1. Zr6NiTe2 in P-62m: GGA-PBEsol electron-phonon resistivity at 300 K 42.7 μΩ-cm